Calculated properties

vacuum-separated HfO2 (110) slab containing 6 cation planes and constructed from the tetragonal structure (space group P42/nmc), Miller indices referred to a 3.6 × 3.6 × 5.2 Å cell, 2 HF adsorbed per 26 Å² surface cell on each side | r2SCAN on r2SCAN+rVV10 geometries (remark: not checked against measurements; it may have no barrier to the lower form; sensitive to the arrangement of H; only metastable) | absolute value of the vacuum-level discontinuity across the film 0.00 eV
a free-standing (100) film of 6 cation layers cut from polar orthorhombic (Pca21) ZrO2, polar axis c, with 2 HCl taken up on each face per 26 Å² cell | r2SCAN+rVV10 (remark: not checked against measurements; sensitive to the arrangement of H) | absolute value of the vacuum-level discontinuity across the film 0.00 eV | change in ionization potential relative to the bare film (from the bulk VBM, averaged over both surfaces) 1.05 eV
vacuum-separated Hf0.5Zr0.5O2 (110) slab containing 6 cation planes and constructed from the tetragonal structure (space group P42/nmc), Miller indices referred to a 3.6 × 3.6 × 5.2 Å cell, alternating Hf and Zr planes, 2 HCl adsorbed per 26 Å² cell on each surface | PBEsol on r2SCAN+rVV10 geometries (remark: not checked against measurements; it may have no barrier to the lower form; sensitive to the arrangement of H; only metastable) | absolute value of the vacuum-level discontinuity across the film 0.01 eV